1. Rb4P3Br3 in Cm, on the lattice of K4P3Br3: HSE06@PBE theoretical bandgap energy 2.60 eV